Computed values

rocksalt MgO with 1 Mg replaced by Be in a supercell of 16 formula units, epitaxial (001) film fully strained on VN, monoclinic Cm phase; DFT-LDA (remark: not checked against measurements); computed electronic band gap: 5.26 eV
Ga-doped, O-deficient anatase TiO₂ (2 Ga_Ti + 1 V_O in 16 f.u.), lowest-energy configuration in the search, zero-stress geometry, symmetry P2/m; HSE06 on r²SCAN+rVV10 geometries (remark: not checked against measurements; its symmetry isn't settled); computed electronic band gap: 3.92 eV
two-dimensional α-type In₂Se₃ monolayer, under +2% biaxial strain, relaxed from a polar initial structure, fourfold-coordinated metal at the bottom and sixfold-coordinated metal on top; DFT (PBEsol) (remark: not checked against measurements); computed electronic band gap: 0.72 eV
anatase-structured TiO₂, (112)-oriented film under +3% biaxial strain, space group C2/c; DD-PBE0 on r²SCAN+rVV10 geometries (remark: not checked against measurements); computed electronic band gap: 3.43 eV
IL-type (ilmenite) NdGaO₃, space group R3̄, zero stress; HSE06 on r²SCAN+rVV10 geometries (remark: not checked against measurements; the ilmenite-type cell's phonons weren't tested; 4f levels left out); computed electronic band gap: 5.37 eV
N-substituted m-phase ZrO₂ (P21/c) with an anion-site N fraction of 3.12% and a compensating O-vacancy fraction of 1.56%, Zr₃₂O₆₁N₂ cell, energetically most favorable orientation of this phase when held to the polar phase's (111) plane at +2% equibiaxial strain; HSE06 on r²SCAN+rVV10 geometries (remark: not checked against measurements); computed electronic band gap (counting any defect levels): 4.61 eV
antipolar orthorhombic (Pbca) ZrO₂ doped with 18.8 cat.% Fe, charge-compensated by oxygen vacancies on 4.69% of the O sites, σ = 0, single SQS configuration, Zr₂₆Fe₆O₆₁; r²SCAN+rVV10 (remark: not checked against measurements); computed electronic band gap (counting any defect levels): 1.46 eV
HfO₂:Be (3.12 cat%) in the monoclinic P21/c phase with compensating V_O on 1.56% of sites, film constrained in plane to the (111) net of the polar phase, biaxially strained by 0%, own lowest-energy orientation, alloy modeled by one Hf₃₁BeO₆₃ SQS; HSE06 on r²SCAN+rVV10 geometries (remark: not checked against measurements; the monoclinic phase is strongly distorted); computed electronic band gap (counting any defect levels): 5.72 eV
HfO₂:Sc (6.25 cat%) in the monoclinic P21/c phase with compensating V_O on 1.56% of sites, film constrained in plane to the (111) net of the polar phase, biaxially strained by +3%, own lowest-energy orientation, alloy modeled by one Hf₃₀Sc₂O₆₃ SQS; HSE06 on r²SCAN+rVV10 geometries (remark: not checked against measurements); computed electronic band gap (counting any defect levels): 5.33 eV
monoclinic P21/c HfO₂ doped with 6.25% Si on the cation sites, film constrained in plane to the (001) net of the polar phase, biaxially strained by 0%, own lowest-energy orientation, alloy modeled by one Hf₃₀Si₂O₆₄ SQS; HSE06 on r²SCAN+rVV10 geometries (remark: not checked against measurements); computed electronic band gap (counting any defect levels): 5.89 eV
wurtzite GaN, (0001) film at +1% biaxial strain; DFT (PBEsol) (remark: the same calculation in HSE06 missed its lab check); computed electronic band gap: 1.79 eV
perovskite modification of BaSnO₃, (110) film at -2% biaxial strain, space group Cmmm; DD-PBE0 on r²SCAN+rVV10 geometries (remark: not checked against measurements; functionals give different space groups); computed electronic band gap: 3.29 eV
wurtzite-type AlN with calcium substituted on 4.17% and silicon on 4.17% of the cation sites, σ = 0, Al₄₄Ca₂Si₂N₄₈ SQS (one configuration), homogeneous P reversal, wurtzite → h-BN-like → inverted wurtzite; HSE06 on r²SCAN+rVV10 geometries; computed electronic band gap (at the transition state): 4.28 eV
5-layer stack of MoS2 in AbA CaC BcB CbC BcB stacking, site letters run upward through the stack, cations lowercase and anions uppercase; rev-vdW-DF2 with spin-orbit coupling (remark: not checked against measurements); computed electronic band gap: 0.90 eV
wurtzite-structure Al₀.₇₅Sc₀.₂₅N with 12.5% of its cation sites occupied by B, σ = 0, Al₃₀Sc₁₂B₆N₄₈ SQS (one configuration), homogeneous P reversal, wurtzite → h-BN-like → inverted wurtzite; HSE06 on r²SCAN+rVV10 geometries; computed electronic band gap (at the transition state): 2.89 eV
polar Pca2₁ phase of ZrO₂ with 6.25 cat.% Ce, zero external stress, single Zr₃₀Ce₂O₆₄ SQS cell, lowest-lying free (unconstrained) switching path found, 32-f.u. cell; HSE06 on r²SCAN+rVV10 geometries; computed electronic band gap (at the transition state): 4.12 eV